First-principles data

[GGA-PBEsol] ordered FeGe0.5Si0.5 (space group P4/mmm), Al_Si, site fraction 1/8 (remark: doubtful: the average over energy may be far from the value at the Fermi level itself, and can even change the other way): average DOS within approximately ±0.4 eV of the Fermi level = 0.376 states/eV per atom
[r²SCAN] BiAg2Pd5 (space group C2/m), Ag_Pd× (next to 4 Ag, 2 Bi and 6 Pd), 32 atoms per supercell, pure elements as reference: defect formation enthalpy ΔHf = 0.38 eV